First-principles data

crystal & case & method & remark & result \\
\hline
aqueous-phase scission of the silicon–oxygen bond in Si(OH)$_{2}$F-OSi(OH)$_{3}$ (a molecular model for SiO$_{2}$) by HCl & 3 extra explicit H2O, [preassociated etchant] = 1 M, associative mechanism & PBE0-D3(BJ)/SMD//B3LYP-D4 & this method missed its lab check & overall free-energy barrier ΔG‡ (25 °C, largest climb from the reactants or any earlier minimum) 91.7 kJ mol⁻¹; log10 k (Eyring, per bond, k in s⁻¹, 25 °C, 1 M preassociated etchant) -3.3 \\
the aqueous cleavage of the Hf-O bond of Hf(OH)2F-OHf(OH)3 (a cluster model of HfO2) by OH⁻ & 3 further explicit waters, etchant at 1 mol/L, hydrolysis & PBE0-D3(BJ)/SMD//B3LYP-D4 & this method missed its lab check; the metal has fewer neighbors than in many solids, so may react far more easily than its film; the metal may hold too few waters; ωB97M-V's barriers on metals are below measured ones; forms with a further bridge, which can be much lower, were left out & overall free-energy barrier ΔG‡ (25 °C, largest climb from the reactants or any earlier minimum) 50.9 kJ mol⁻¹; common logarithm of the transition-state theory (TST) rate per bond per second in 1 molar etchant at 25 °C 3.9 \\